Computed values

formula & symmetry & system & functional & largest Nb–ligand distance in the first coordination shell [Å] & mean transverse normal strain [%] \\
\hline
Nb$_{5}$Ni & Cmmm & -1% [001] uniaxial strain & DFT-r2SCAN & 3.274 & 0.345 \\